WC gives Hf4PtCd intermetallic (space group C2/m) a DOS within ~0.2 eV of E_F of 0.619 states/eV per atom.
revPBE gives the tantalum titanium vanadium silicide TaTi2VSi4 (space group Pmmm) a DOS within ~0.2 eV of E_F of 0.543 states/eV per atom.
GGA-PBEsol predicts that SiSn (space group Cm) ((100) plane strained biaxially by -1%) has a DOS within ~0.2 eV of E_F of 0.086 states/eV per atom, an energy relative to the unstrained structure of 2.290 meV per atom and a mean biaxial stress (tension positive) of -1.318 GPa.
GGA-PBE predicts that the titanium tantalum niobium carbide TiTa2NbC4 (space group Cm) ((010) plane strained biaxially by -1.5%) has a DOS within ~0.2 eV of E_F of 0.311 states/eV per atom, an energy relative to the unstrained structure of 10.28 meV per atom and a mean biaxial stress (tension positive) of -10.20 GPa.
WC gives Fe3NiB4 (space group Pm) a DOS within ~0.2 eV of E_F of 0.580 states/eV per atom, a near-E_F spin polarization of -62.74 % and a highest spin magnetic moment among all atomic sites of 1.004 μB.
LDA predicts that AgAu2Sn intermetallic (space group Pmm2) (ε = +3.6% along [010], all other strain components zero) has a DOS within ~0.2 eV of E_F of 0.310 states/eV per atom.
LDA predicts that the tantalum vanadium chromium carbide TaVCrC (space group P-3m1) has a DOS within ~0.2 eV of E_F of 0.738 states/eV per atom.
GGA-PBEsol gives HfSi2CGe2 (space group Imm2) a DOS within ~0.2 eV of E_F of 0.362 states/eV per atom.
rSCAN predicts that TaNbCN (space group P4/mmm) has a DOS within ~0.2 eV of E_F of 0.390 states/eV per atom and a mean magnitude of the group velocity on the Fermi surface of 8.884 10⁵ m/s.
LDA predicts that InAlPSb (space group R3m) ((0001) plane strained biaxially by +2%) has a DOS within ~0.2 eV of E_F of 0.055 states/eV per atom, an energy relative to the unstrained structure of 7.199 meV per atom and a mean biaxial stress (tension positive) of 2.171 GPa.
GGA-PBE gives ScNbNi2 (space group Pm) (+2.4% uniaxial strain along [100]) a DOS within ~0.2 eV of E_F of 0.797 states/eV per atom and a mean magnitude of the group velocity on the Fermi surface of 1.983 10⁵ m/s.
RPBE gives the tantalum vanadium carbide TaVC (space group P3m1) a DOS within ~0.2 eV of E_F of 0.384 states/eV per atom and a mean magnitude of the group velocity on the Fermi surface of 2.548 10⁵ m/s.
GGA-PBE gives Ru2GeSi (space group P2_1/m) a DOS within ~0.2 eV of E_F of 0.693 states/eV per atom.
r2SCAN+rVV10 gives GaSnN2 (space group R-3m) (at 7.5 GPa) a DOS within ~0.2 eV of E_F of 0.209 states/eV per atom and a mean magnitude of the group velocity on the Fermi surface of 8.856 10⁵ m/s.
GGA-PBEsol predicts that B2 MnV has a DOS within ~0.2 eV of E_F of 0.360 states/eV per atom and a mean magnitude of the group velocity on the Fermi surface of 5.078 10⁵ m/s.
r²SCAN gives ScTiO3 (space group R-3c) a DOS within ~0.2 eV of E_F of 0.250 states/eV per atom, a near-E_F spin polarization of 98.69 % and a highest spin magnetic moment among all atomic sites of 0.779 μB.